SiH₂I on Si/Ti-terminated Ti₅Si₃(0001) by rev-vdW-DF2 (remark: the program warned about an electronic state) => d(Si_ads–Ti_surf), shortest 2.49 Å, d(I_ads–Ti_surf), shortest 2.99 Å, longest Si-H bond length in the adsorbate 1.56 Å, r(Si–I) within the adsorbate 2.55 Å
SiI₂ adsorbed on Si-terminated TiSi₂(111) (Strukturbericht C54) by rev-vdW-DF2 (remark: some starts fell apart, so it may be short-lived) => d(Si_ads–Ti_surf), shortest 2.49 Å, shortest Si-Si bond length at the adsorbate/surface interface 2.53 Å, longest I-Si bond length in the adsorbate 2.54 Å
N,N-dimethylsilylamine adsorbed on clean Ti(0001), coverage 0.84 per nm², reacted: split into SiC2H6N (on Ti) and 3 × H (on Ti), 3 Si-H bonds opened by r²SCAN+rVV10 (remark: the slab's magnetism is unchecked; the slab's magnetism is probably much exaggerated) => length of the shortest adsorbate-to-surface Si-Ti bond 2.53 Å, length of the shortest adsorbate-to-surface H-Ti bond 1.96 Å